Simulation summary

| Compound | System | Theory | Remark | Activation energy [eV] | Reverse activation energy from the adsorbed products [eV] |
|---|---|---|---|---|---|
| Ge(001)-(2×1):Cl surface, apart from the reacting sites | reaction CH3* + H* → CH4(g) (recombinative desorption) at the two atoms of one dimer (Ge-CH3 and Sn-H), cell cross-section 2.56 nm² parallel to the surface | HSE06-D3(BJ)//r2SCAN+rVV10 | r2SCAN+rVV10 missed its lab check on barriers; the surface rearranged as it relaxed | 1.94 | 1.54 |